When rhombohedral Sc2NbMo2C4H (space group #166) is calculated with DFT (PBEsol) (remark: the magnetic order is undecided), the magnetic moment is 0.0 μB per atom.

We ran HSE06 with spin-orbit coupling where it matters, at 300 K on rhombohedral WAs2Te2 (space group #160) and found that its density-of-states mass of the holes in HSE06 is 0.86 mₑ.

We ran r2SCAN+rVV10 on orthorhombic Sb2Te3 (space group #62) and found that its energy above competing phases is 29 meV/atom.

When monoclinic cesium gallium phosphide (CsGaP2) (space group #4) (temperature: 900, bands: hse06, carriers: holes, doping: 19) is calculated with perturbation theory (r2SCAN), the electronic permittivity, as AMSET was given it is 6.6.

We ran Boltzmann equation in r2SCAN on tetragonal gallium aluminum nitride (GaAl2N3) (space group #119) (temperature: 300) and found that its mean lattice thermal conductivity in r2SCAN at 300 K is 128.0 W/(m K), its lattice thermal conductivity in its worst direction at 300 K by the Boltzmann equation in r2SCAN is 82.00 W/(m K), its ratio of the best direction's lattice thermal conductivity to the worst's at 300 K by the Boltzmann equation in r2SCAN is 1.84, its mean width of the phonons, as a share of their frequency, at 300 K by the Boltzmann equation in r2SCAN is 0.25 % and its share of the lattice thermal conductivity that is tunnelling between modes at 300 K by the Boltzmann equation in r2SCAN is 0.12 %.

When InSb3O6 (space group P21/c) is calculated with r2SCAN+rVV10 with the gap of HSE06, with independent particles, the film's extinction coefficient k at 193 nm is 1.13 and the film's refractive index n at 193 nm is 2.24.

We ran hybrid DFT (HSE06) on 2H-BaNiO3 (space group P63/mmc) and found that its calculated least direct gap is 3.35 eV, its density is 6.15 g/cm³ and its energy above competing phases is -10 meV/atom.

We ran hybrid DFT (HSE06) on BaLaY3Si3O13 (space group P21) and found that its calculated least direct gap is 6.38 eV and its calculated band gap with spin-orbit coupling is 6.38 eV.

When NiAs-type CrTe (space group P63/mmc) is calculated with DFT (r2SCAN), the density is 6.27 g/cm³, the energy above competing phases is 28 meV/atom, the cohesive energy is 3.25 eV/atom and the states at Fermi level is 0.38 per eV per atom.

When monoclinic BiDySbAsSe6 (space group #11) (gap: HSE06, wavelength: 365, period: 100, width: 30, height: 120) is calculated with Meep, on r2SCAN with the gap of HSE06, the wire-grid extinction ratio at 365 nm is 43.9 dB and the wire-grid transmittance at 365 nm is 65 %.

We ran vdW-DF3-opt2 on monoclinic NbTeS4 (space group #14) and found that its volume is 23 Å³ per atom.

When rhombohedral CH (space group #166) is calculated with hybrid DFT (HSE06), the calculated least direct gap is 4.74 eV.